DFT results

[r²SCAN on HSE06 geometries] monoclinic hafnia in P2₁/c, no. 14, complex of N on the O site and Cu at an interstitial site (N_{O}–Cuᵢ), charge +1, spin 1/2, on the O site with 3 Hf at a mean 2.08 Å, about C1 symmetry, nucleus: Cu with 1 N at 1.90 Å, 3 O at 1.94 to 1.95 Å and 2 Hf at 2.52 to 2.54 Å, part of the defect and with the most spin (remark: transition-metal guests' couplings missed their lab check; much of the isotropic part may be the PAW potential's error; the orbital term is left out, and may be large): ⁶³Cu isotropic hyperfine constant = -208 MHz
[r²SCAN on HSE06 geometries] alpha-quartz silica, complex of Hf on the Si site and Cu at an interstitial site (Hf_{Si}–Cuᵢ), charge 0, spin 1/2, about C1 symmetry, nucleus: Cu with 2 O at 2.14 to 2.17 Å and 1 Hf at 2.61 Å, part of the defect and with the most spin (remark: transition-metal guests' couplings missed their lab check; this charge is never the stable one; much of the isotropic part may be the PAW potential's error; the orbital term is left out, and may be large): ⁶³Cu isotropic hyperfine constant = 4552 MHz